compound & symmetry & case & functional & lattice constant a [Å] & lattice constant c [Å] & density [g/cm³] & mean distance to the nearest neighbour [Å] & shortest distance from S to its first shell of neighbours [Å] & longest distance from S to its first shell of neighbours [Å] \\
\hline
HfS4V & P-3m1, trigonal & -1.2% (0001) biaxial strain & rev-vdW-DF2 & 3.410 & 11.44 & 5.155 & 2.449 & 2.396 & 2.502 \\